V_Si plus added H close to the interface between Si3N4 and Si(001), 1.2 Å into the Si from interface 1; HISS (remark: one site in one model; shallow levels aren't counted; includes a wider rearrangement of the stack); stable charge across the gap of Si -1 e
V_Si-4H complex near the HfSiO4/Si(001) interface, 3.1 Å into the Si from interface 1, the upper (001) face of Si against HfSiO4; HISS (remark: one site in one model; shallow levels aren't counted); stable charge across the gap of Si 0.00 e